Calculated properties

| compound | system | theory | remark | energy to detach one atom as an isolated adatom [eV] |
|---|---|---|---|---|
| a 6-atom Ag cluster on bare cubic TaN(100), distorted | lowest form found, unreacted with the surface | r2SCAN+rVV10 | this method missed its lab check; a larger cell may hold a lower, longer shape; the slab's magnetism may be an artefact; a soft, vacancy-free slab, unlike the real crystal | 0.88 |
| 5-atom In cluster supported on α-cristobalite SiO2(101) with a single-silanol density of 4.9 nm⁻² | most stable cluster geometry obtained, surface reaction not included | r2SCAN+rVV10 | this method missed its lab check; a larger cell may hold a lower, longer shape | 1.34 |
| a 5-atom Au cluster on bare Si(100), with buckled dimers (p(2×2)) | lowest form found, unreacted with the surface | r2SCAN+rVV10 | this method missed its lab check; may include a change of the surface itself; rests on an intact structure that is metastable against reacting with the surface | 0.48 |
| Ir_6 cluster on 1L-MoS2 | most stable cluster geometry obtained, surface reaction not included | DFT (PBEsol) | the same calculation in r2SCAN+rVV10 missed its lab check; the program warned about an electronic state | 1.68 |
| 6-atom Ir cluster on TiN(111), with a full layer of O in the places of the next N, and H on one O in three | most stable cluster geometry obtained, surface reaction not included | r2SCAN+rVV10 | this method missed its lab check; a larger cell may hold a lower, longer shape; rests on an intact structure that is metastable against reacting with the surface; the program warned about an electronic state; an idealized termination | 4.52 |